| Crystal | Space group | Case | Method | Result |
|---|---|---|---|---|
| CaTi2S4 | P2/m | - | PBEsol | a-axis length 5.874 Å; b lattice parameter 3.496 Å; c lattice constant 6.843 Å; ρ_calc 3.263 g/cm3; mean distance to the closest neighbouring atom 2.472 Å; β angle of the conventional unit cell 107.0 degrees |
| MnPd | C2/m | at p = 6 GPa | PBEsol | a-axis length 4.527 Å; b lattice parameter 2.852 Å; c lattice constant 4.399 Å; ρ_calc 9.908 g/cm3; mean distance to the closest neighbouring atom 2.621 Å; shortest bond length from Pd to its first coordination sphere 2.621 Å |